Calculated properties

PBE0-D3(BJ) gives the gas-phase reaction NiF2 → NiF + F a Ni-F distance to the leaving ligand in the reactant of 1.698 Å, a total Wiberg-Mayer bond order to the leaving ligand of 0.59, a relaxed force constant of the bond that breaks of 442 N/m, a Bader charge on the leaving ligand in the reactant of -0.66 e and an electronic dissociation energy to unrelaxed fragments of 496 kJ/mol.